Within PW6B95-D3(BJ)//ωB97X-D3(BJ), the gas-phase protolysis RhF6 + CH3CH2OH → Rh(CH3CH2O)F5 + HF (remark: the same calculation in ωB97M-V missed its lab check on activation energies) is found to have a ΔH_act at 298 K (quartet PES, separated reactants as zero) of -47.5 kJ mol⁻¹.

Within PW6B95-D3(BJ)//ωB97X-D3(BJ), the gas-phase abstraction Sc(N(CH3)2)3 + CH3 → Sc(CH3NCH2)(N(CH3)2)2 + CH4 (remark: the same calculation in ωB97M-V missed its lab check on activation energies) is found to have an enthalpic barrier at 298 K from infinitely separated reactants along the doublet reaction path of -9.8 kJ mol⁻¹.

gas-phase abstraction from SnCl4 by GeH3 to form SnCl3 and GeH3Cl was studied in PBE0-D3(BJ)//ωB97X-D3(BJ) (remark: the same calculation in ωB97M-V missed its lab check on activation energies), where its enthalpic barrier at 298 K from infinitely separated reactants along the doublet reaction path equals -6.9 kJ mol⁻¹.

the gas-phase protolysis Nb((CH3)3CN)(N(CH3)2)3 + H2O2 → Nb((CH3)3CN)(N(CH3)2)2(OOH) + HN(CH3)2 was studied in PW6B95-D3(BJ)//ωB97X-D3(BJ) (remark: the same calculation in ωB97M-V missed its lab check on activation energies; part of the path wasn't followed, so the barrier may be higher), where its activation enthalpy at 298 K relative to the separated reactants on the singlet surface equals -29.5 kJ mol⁻¹.

the gas-phase reaction Ru(OH)F4 + H2O → Ru(OH)2F3 + HF was studied in ωB97M-V//ωB97X-D3(BJ) (remark: this method missed its lab check on activation energies; the saddle lies below the separated products), where its ΔH_act at 298 K (quartet PES, separated reactants as zero) equals -53.7 kJ mol⁻¹.

Within ωB97M-V//ωB97X-D3(BJ), the gas-phase reaction SiH2ClF + HF → SiH2F2 + HCl (remark: this method missed its lab check on activation energies) is found to have an activation enthalpy at 298 K relative to the separated reactants on the singlet surface of 87.3 kJ mol⁻¹.

the gas-phase reaction of Ti(CH3)Cl3 with HN(CH3)2 to form Ti(N(CH3)2)(CH3)Cl2 by proton transfer and HCl elimination was studied in PBE0-D3(BJ)//ωB97X-D3(BJ) (remark: the same calculation in ωB97M-V missed its lab check on activation energies; the saddle lies below the separated products), where its activation enthalpy at 298 K relative to the separated reactants on the singlet surface equals 40.5 kJ mol⁻¹.

Within r²SCAN-D4//ωB97X-D3(BJ), the gas-phase reaction SiCl3F + HF → SiCl2F2 + HCl (remark: the same calculation in ωB97M-V missed its lab check on activation energies) is found to have an activation enthalpy at 298 K relative to the separated reactants on the singlet surface of 99.9 kJ mol⁻¹.

Within ωB97M-V//ωB97X-D3(BJ), the gas-phase protolysis MoOCl4 + HBr → MoOBrCl3 + HCl (remark: this method missed its lab check on activation energies) is found to have an activation enthalpy at 298 K relative to the separated reactants on the singlet surface of 38.7 kJ mol⁻¹.

the formation of Ru(OH)BrF4 from RuOF4 and HBr via gas-phase addition was studied in PBE0-D3(BJ)//ωB97X-D3(BJ) (remark: not checked against measurements; spin-contaminated; part of the path wasn't followed, so the barrier may be higher; a far lower saddle may exist), where its enthalpic barrier at 298 K from infinitely separated reactants along the triplet reaction path equals 90.3 kJ mol⁻¹.

the insertion SiF4(g) + GeH2(g) → GeH2FSiF3(g) was studied in r²SCAN-D4//ωB97X-D3(BJ) (remark: the same calculation in ωB97M-V missed its lab check on activation energies), where its activation enthalpy at 298 K relative to the separated reactants on the singlet surface equals 21.6 kJ mol⁻¹.

the gas-phase reaction of HfCl4 with (CH3)3CNH2 to form Hf((CH3)3CNH)Cl3 by proton transfer and HCl elimination was studied in PW6B95-D3(BJ)//ωB97X-D3(BJ) (remark: the same calculation in ωB97M-V missed its lab check on activation energies; the saddle lies below the separated products), where its activation enthalpy at 298 K relative to the separated reactants on the singlet surface equals 51.8 kJ mol⁻¹.